Calculations on the reaction N-GaMe2* + NH3 + NH3 → N-GaMe(NH2)* + CH4 + NH3 (co-reactant's ligand exchange; following N-H* + GaMe3 → N-GaMe2* + CH4; the grafted Ga is bonded to one N and one NH2 of the surface) on β-Si3N4(0001) with 6.0 NH2 and 6.0 NH per nm² (1.50 nm² cell) with r2SCAN+rVV10 (remark: other bonds change too) yield a length of the new gallium–nitrogen bond in the reaction product of 1.82 Å.
Calculations on the reaction Ga(CH3)3(g) → Ga(CH3)2* + CH3* (dissociative adsorption; Ga(CH3)2 goes to the N atom and CH3 to the Ga atom) at two bonded surface atoms (bare Ga and bare N) on clean (10-10) surface of Al0.5Ga0.5N (1.27 nm² supercell) with r2SCAN+rVV10 (remark: one random arrangement of the alloy) yield a r(Ga-N), bond formed, in the product geometry of 1.86 Å and a r(C-Ga), bond formed, in the product geometry of 1.97 Å.